ordered HgS₀.₈Se₀.₂ (I-4, no. 82) by HSE06 hybrid DFT → calculated lowest direct bandgap 0.260 eV
LiZrNO (Pmmn, no. 59) by SCAN (remark: doubtful: it includes the strain energy of another functional's geometry) → E_f -2.38 eV/atom
ordered AlTe₀.₂₅Se₀.₂₅S₀.₅ (R3m, no. 160), pressurized to 4 GPa by rev-vdW-DF2 (remark: without LO-TO splitting) → highest optical phonon frequency at Γ 483 cm-1
beta-HfMo₂O₈ by GGA-PBEsol → softest optical mode frequency at q = 0 (negative if unstable) 63.84 cm-1